First-principles data

We ran HSE06 ΔSCF on r2SCAN+rVV10 geometries on an F atom (in C5HF6O2; bonded to C, and to Hf of the surface) of reacted hexafluoroacetylacetone (enol) (split into C5HF6O2 (on Hf and O) and H (on O)) on bare monoclinic HfO2(001) (coverage 0.95 per nm²) (remark: its lab check passed, but had no case like this; the surface is metastable, as it has a lower form; other products may be lower) and found that its EB(F 1s) (adsorbate-free surface E_vac = 0, calibrated to one experimental line) is 693.19 eV.
We ran HSE06 ΔSCF on r2SCAN+rVV10 geometries on a surface F atom (bonded to Si, and to Al of the adsorbate; 0.1 Å above the adsorbate-free surface's top heavy atom) beside reacted AlEt3 (split into C4H10AlF (with F from the slab, on F) and C2H5 (on Si)) on (2×1)-reconstructed Si(100) surface with each dimer atom capped by one F (adsorption density 0.85 nm⁻²) (remark: its lab check passed, but had no case like this; other products may be lower) and found that its EB(F 1s) (adsorbate-free surface E_vac = 0, calibrated to one experimental line) is 692.86 eV.
We ran r2SCAN ΔSCF on r2SCAN+rVV10 geometries on an F atom (bonded to 3 Ta of the surface; one of 2 alike) of reacted NF3 (split into N (on Ta) and 3 × F (on Ta)) on adsorbate-free Ta(110) (adsorption density 0.81 nm⁻²) (remark: its lab check passed, but had no case like this; other products may be lower) and found that its BE(F 1s) relative to the Fermi edge with single-line experimental calibration is 685.69 eV.
When an F atom (in F5W; bonded to W; accepting an H bond from N) of reacted WF6 (split into F5H2NW (with NH2 from the slab, on N) and F (on Al)) on AlN(10-10), with one NH2 on each top Al and one H on each top N (coverage 1.08 per nm²) is calculated with PBEsol ΔSCF on r2SCAN+rVV10 geometries (remark: its lab check passed, but had no case like this; other products may be lower), the EB(F 1s) (adsorbate-free surface E_vac = 0, calibrated to one experimental line) is 689.63 eV.
We ran r2SCAN ΔSCF on r2SCAN+rVV10 geometries on a surface F atom (bonded to 2 Al; 0.1 Å above the adsorbate-free surface's top heavy atom) beside reacted CF2 (split into CF (on Al and O) and F (on Al)) on amorphous Al2O3 with 7.2 F atoms/nm² (adsorption density 0.90 nm⁻²) (remark: its lab check passed, but had no case like this; one small patch, and a learned potential made the glass; the surface is metastable, as it has a lower form; other products may be lower) and found that its EB(F 1s) (adsorbate-free surface E_vac = 0, calibrated to one experimental line) is 692.98 eV.